Q: What does r2SCAN give for a neutral N interstitial in HfZrTiN3 in P3m1 (under +1.5% of biaxial strain in the (0001) plane, 24-atom cell)?
A: The density of states within about 0.4 eV of the Fermi energy is 0.313 states/eV per atom.

Task: estimate the r2SCAN result for tantalum at the molybdenum position in MoSiC₂ in P6₃mc (25% Ta) (remark: doubtful: the average over energy may be far from the value at the Fermi level itself, and can even change the other way).
Answer: density of states within about 0.4 eV of the Fermi energy 0.418 states/eV per atom